DFT results

TiOCl in Pmmn, u: 6.0, double counting: following, kelvin: 600
functional: PBEsol+DMFT at 600 K with U = 6 eV
magnetic-ion character at the poorer band edge in DMFT, set to 0 if gapless or if a wide band determines the gap: 91 %

Y2Au4InSn in No. 166
functional: r2SCAN
net magnetic moment μ: 0.00 Bohr magnetons per atom